According to RPBE on r²SCAN+rVV10 geometries, Ti single atom on pristine 1H-phase WSe2 monolayer, free-standing (remark: not checked against measurements; the highest hop lies on one face, not in the crossing; assumes that the spin changes freely; a lower state that displaces an atom of the sheet isn't counted) has a barrier to pass through the sheet from its deepest site of 0.36 eV.
According to r²SCAN with HSE06 band edges, sulfur at the oxygen position in cuprite red copper oxide (under the most favourable growth conditions for the dopant, Δμ_S = -1.06 eV and Δμ_O = -1.57 eV relative to the elemental phases) (remark: not converged with the cell's size; not checked against measurements) has a formation energy with Fermi level at valence band top (charge 0) of 0.79 eV and a formation energy with Fermi level in mid gap of 0.79 eV.
According to LAK on r²SCAN geometries, an O atom (bonded to 2 Ga and 1 Zn; 3.88 Å from the defect) at an O vacancy holding two H (charge 0; as two H on metals; the missing O was bonded to 2 In and 2 Zn; nearest metals Zn at 1.8 Å, In at 2.2 Å, In at 2.4 Å, Zn at 3.0 Å and Ga at 3.4 Å) in amorphous In-Ga-Zn-O (In:Ga:Zn = 1:1:2) (remark: such values missed their lab check; a learned potential made the glass) has a quadrupole coupling C_Q of ¹⁷O of 4.62 MHz.
According to LAK on r²SCAN geometries, an O atom (bonded to 2 In and 1 Ga at 1.84 to 2.14 Å) in amorphous InGaZnO4 with a low mass density of 5.24 g cm⁻³ (defect-free, melt-quenched sample 7) (remark: such values missed their lab check; a learned potential made the glass) has a quadrupole coupling C_Q of ¹⁷O of 4.65 MHz.
At the DFT (r2SCAN) level, S on O's site in bixbyite In2O3 (Ia-3) (net spin 0 μB at charge +2 and 1 μB at charge +1) (remark: one charge is never the lowest (negative U)) shows a mass-weighted displacement ΔQ between the charge states (+2/+1) of 5.37 amu^½ Å and a largest displacement of an atom between the charge states (+2/+1) of 0.47 Å.
According to detailed balance with unit sticking on optB88-vdW//rev-vdW-DF2, SiCl3F* on Si-terminated TaSi2(10-12) (remark: the same calculation in rev-vdW-DF2 missed its lab check on binding energies) has a log10 of the desorption rate constant in s⁻¹ (200 °C) of 11.3, a log10 of the desorption rate constant in s⁻¹ (300 °C) of 12.1 and a log10 of the desorption rate constant in s⁻¹ (400 °C) of 12.6.
According to LAK ΔSCF on r²SCAN geometries, an O atom (bonded to 2 Zr at 2.10 to 2.13 Å and 2 Hf at 2.15 to 2.35 Å; 4.4 Å into the orthorhombic Hf0.5Zr0.5O2 from the electrode's outer plane that the polarization points away from) in a stack of orthorhombic Hf0.5Zr0.5O2 between W(001) electrodes (remark: atoms' shifts narrowly missed their lab check; one small model of the interface; the shift's zero is unsure by a few tenths of an eV) has a core-level O 1s binding-energy shift (relative to the mean line 3 to 5.5 Å from the metal in the orthorhombic Hf0.5Zr0.5O2) of 0.54 eV.
According to hybrid DFT (HSE06), gold at the silicon position in β-trisilicon tetranitride (charge +1, spin 1, about C1 symmetry, nucleus: N with 3 Si at 1.76 to 1.77 Å, 2.5 Å from the atom with the most spin) has a principal ¹⁴N hyperfine value (smallest in size) of 1.43 MHz, a principal ¹⁴N hyperfine value (middle in size) of 1.58 MHz, a principal ¹⁴N hyperfine value (largest in size) of 20.4 MHz and a core-polarization part of the isotropic ¹⁴N hyperfine coupling of -6.26 MHz.
According to DFT (r2SCAN), a Ga atom (neighbours O at 1.83, 1.86, 1.88 and 1.90 Å; nearest metal Zn at 2.94 Å; 4.5 Å from the defect) at an O vacancy (charge +1; the missing O was bonded to 4 Zn; nearest metals Zn at 1.9 Å, Zn at 2.0 Å, Zn at 2.8 Å, Zn at 2.9 Å and Zn at 3.2 Å) in amorphous In-Ga-Zn oxide (In:Ga:Zn = 1:3:6) (remark: not checked against measurements; a learned potential made the glass; this method's Ga and In couplings were 30 to 70% too small in two measured radicals; the isotropic part lacks core polarization; this form is never the stable one in HSE06) has an isotropic ⁶⁹Ga hyperfine coupling of 44.1 MHz, a principal ⁶⁹Ga hyperfine value (smallest in size) of 42.7 MHz, a principal ⁶⁹Ga hyperfine value (middle in size) of 43.1 MHz and a principal ⁶⁹Ga hyperfine value (largest in size) of 46.4 MHz.
At the r²SCAN+rVV10 level, polar orthorhombic (Pca21) ZrO2 with Ce on 6.25% of the cation sites ((111) film at -1% biaxial strain, one quasi-random Zr30Ce2O64 cell, uniform polarization reversal with the polar and spacer layers swapping roles) (remark: this method missed its lab check; real films switch at far lower fields) shows an intrinsic coercive field from the path's steepest slope (forward) of 8.2 MV/cm and an intrinsic coercive field from the path's steepest slope (backward) of 8.2 MV/cm.
At the optB88-vdW//rev-vdW-DF2 level, the SiC/Mo(321) adsorption system (remark: the same calculation in rev-vdW-DF2 missed its lab check) shows a formation energy (against CH4(g), SiH4(g) and H2(g)) of -0.60 eV.
At the LC-ωPBE-D3(BJ)/SMD//B3LYP-D4 with no outer waters level, the aqueous conversion of [Ce(OH)3(H2O)4]⁺ (pentagonal bipyramidal, singlet) to [Ce(OH)3(H2O)3]⁺ (octahedral, singlet) (H₂O(l) used to balance the equation) (remark: not checked against measurements) shows a standard Gibbs energy change at 25 °C of -6.0 kJ/mol.